Computed values

Formula & Case & Functional & Remark & ⟨ΔE_centroid⟩ (O K-edge XAS, same atom with defect minus without, mean over 37 sites) [eV] & Lowest value over 37 sites of the oxygen K-edge X-ray absorption centroid shift, referenced to the same atom without the defect [eV] & Defect-induced shift of the O K-edge XAS centroid for the same atom (highest of 37 sites) [eV] & Site-to-site variation in the centroid shift of the oxygen K-edge absorption spectrum (1σ, 37 sites) [eV] & Change in centroid energy of an atom's O K-edge absorption on introducing the defect, averaged over the 7 sites with a first coordination shell of 1 Ga and 2 Zn [eV] & Site-matched ΔEc of the O K edge relative to the pristine host, averaged over 6 sites bonded to 2 In [eV] \\
\hline
amorphous InGaZnO4 of low density (5.53 g/cm³) & hydroxyl's O at interstitial H (charge +1) & r²SCAN with half a core hole & such values missed their lab check; a learned potential made the glass; some sites aren't minima in HSE06; some sites include a lasting rearrangement of the glass & 1.35 & 0.97 & 1.77 & 0.22 & 1.17 & 1.48 \\